Computed values

crystal & space group & case & method & remark & result \\
\hline
Y3CdN & Pm-3m & - & DFT (PBEsol) & - & near-Fermi-level density of states (DOS, window half-width ≈ 0.2 eV) 0.819 states/eV per atom; modulus of rigidity (Hill average) 62.85 GPa; VRH Young's modulus 152.4 GPa; elastic tensor component C11 175.7 GPa; elastic tensor component C12 44.48 GPa; elastic tensor component C44 61.07 GPa \\
Ba2Hf3S8 & C2/m & - & DFT (PBEsol) & - & ε_∞ (isotropic average) 6.540; directionally averaged long-wavelength refractive index 2.557 \\
ZnCaO2 & P3121 & - & BEEF-vdW & - & bulk modulus B 97 GPa \\
fluorite-type PtAl2 & Fm-3m & +2.25% shear strain between [001] and [110] & MEAM (force field) & - & elastic strain energy 2.695 meV per atom; shear component of the stress tensor 2.180 GPa \\
Al3Co4Mo & P4/mmm & - & DFT (r2SCAN) & without LO-TO splitting & maximum zone-center phonon frequency (no LO-TO splitting) 389 1/cm \\
Mn2YSi2 & Fmmm & - & HISS & doubtful & volume per atom 18.1 Å³ per atom \\
Au4Ti & I4/m & +1.5% uniaxial strain along [100] & EAM (force field) & - & volume per atom 17.4 Å³ per atom \\
Cs4OBrI & I4mm & - & SevenNet-0 (machine-learned potential) & - & volume per atom 45.8 Å³ per atom \\
Li4NI & P4/nmm & - & DFT (LDA) & - & volume per atom 19.2 Å³ per atom \\
Cd4BeSeTe4 & R3m & - & DFT (r2SCAN) & - & volume per atom 31.4 Å³ per atom \\
CdMg3O4 & Cmmm & - & DFT (PBEsol) & - & Debye temperature Θ_D from the average sound velocity 646.1 K \\
GeSi5C5Sn & P3m1 & at 5 GPa & GFN1-xTB (tight binding) & - & volume per atom 12.7 Å³ per atom \\
AlInGa2As3Sb & Amm2 & +4.5% biaxial strain in the (001) plane & PET-MAD-S 1.6 (machine-learned potential) & - & elastic strain energy 26.54 meV per atom; mean biaxial stress (tension positive) 3.570 GPa \\
Ti4AuSnC2 & P-6m2 & - & DFT (PBEsol) & - & formation energy per atom -0.77 eV per atom \\
Sn2Cd2NAs3 & C2 & - & DFT (r2SCAN) & - & modulus of rigidity (Hill average) 27.39 GPa; VRH Young's modulus 72.21 GPa; ν (Hill average) 0.318; polycrystalline P-wave velocity 4.155 km s⁻¹; shear sound speed (polycrystalline) 2.146 km s⁻¹; Debye temperature Θ_D from the average sound velocity 246.4 K \\
C40 TaSi2 & - & at 10 GPa & DFT (PBEsol) & - & frequency of the lowest Γ-point optical mode (negative values denote imaginary frequencies) 109.4 1/cm \\
Ra2SrCaBr8 & C2/m & - & DFT (r2SCAN) & without LO-TO splitting & maximum zone-center phonon frequency (no LO-TO splitting) 154 1/cm \\
YSc3Al4Si4 & Cm & - & DFT (r2SCAN) & - & ρ_calc 3.446 g/cm³; ⟨d_NN⟩ 2.649 Å; unit cell dimension a 7.816 Å; b-axis lattice constant 11.08 Å; unit cell dimension c 5.315 Å; conventional-cell β 111.6 deg \\
Al5Co4Nb & P4/mmm & - & DFT (PBEsol) & - & frequency of the lowest Γ-point optical mode (negative values denote imaginary frequencies) 98.92 1/cm; basal-plane ρ_e-ph at 300 K 10.42 μΩ·cm; 300 K lattice-scattering resistivity along c 11.83 μΩ·cm; electron-phonon coupling constant λ 0.121; electronic mean free path at T = 300 K 21.68 nm \\
Na3TeF & Pm-3m & -1.6% biaxial strain in the (001) plane & HSE12+SOC & - & calculated smallest direct gap 3.572 eV; elastic strain energy 2.362 meV per atom; mean biaxial stress (tension positive) -1.197 GPa \\
AgRbTe & P-6m2 & - & r2SCAN+SOC & - & calculated smallest direct gap 0.731 eV \\
MgSrO2 & P4/nmm & - & DFT (r2SCAN) & - & average electron effective mass 0.56 m_e \\
Cd3ZnRu2Ti6 & I4mm & - & MACE-MPA-0 (machine-learned potential) & doubtful: it relaxed to a cell whose proportions differ from the given one's by over 8% & bulk modulus B 106 GPa \\
Ga2B2NAs3 & Cm & - & PET-OMAD-S (machine-learned potential) & - & volume per atom 15.0 Å³ per atom \\
Al5InN6 & P31m & - & DFT (LDA) & - & formation energy per atom -1.45 eV per atom \\
Hf2TiFe6Sn3 & Immm & - & DFT (PBEsol) & - & near-Fermi-level density of states (DOS, window half-width ≈ 0.4 eV) 0.533 states/eV per atom; modulus of rigidity (Hill average) 117.0 GPa; VRH Young's modulus 293.6 GPa; ω_max(Γ) of the simulation cell 274.4 1/cm; TiFe2Sn–HfFe2Sn mixing energy (Fm-3m endmembers as reference) 6.618 meV per atom; ν (Hill average) 0.255 \\
SnRhIrMn & Pmmm & on the lattice of MnCoIrSn & PBEsol+DMFT & - & calculated band gap 0.00 eV \\
Pt2TiSc & P4/mmm & - & DFT (r2SCAN) & - & formation energy per atom -1.08 eV per atom \\
PbSr3O4 & Amm2 & +4.5% biaxial strain in the (100) plane, other dimensions held & DFT (r2SCAN) & - & ⟨d_NN⟩ 2.466 Å; smallest first-neighbour distance of lead 2.275 Å; maximum distance from Pb to its first-shell neighbors 3.164 Å \\
RuNaF6 & R-3 & +1% biaxial strain in the (0001) plane & r2SCANh & - & maximum spin magnetic moment on a single atom 2.250 μB \\
Zn3Mg3Te5Se & Cm & - & DFT (LDA) & doubtful: it includes the strain energy of another functional's geometry & formation energy per atom -0.54 eV per atom \\
AlGaSeS & P3m1 & -3% biaxial strain in the (0001) plane, other dimensions held & r2SCAN+D3(BJ) & - & elastic strain energy 20.24 meV per atom; mean biaxial stress (tension positive) -4.869 GPa \\